At the PBE against the same structure level, Th2N2Te (#164) (compare: structure) shows an E_PBE − E_PBE(lower structure in the trial's report) of 75 meV atom⁻¹.